At the r²SCAN level, tetragonal Mg8Sn (No. 139) shows a magnetic moment per atom of 0.0 μ_B/atom.
At the RPBE level, orthorhombic Sc5Sb4Se (No. 71) shows a RPBE ΔE_ads(*N) of 0.32 eV.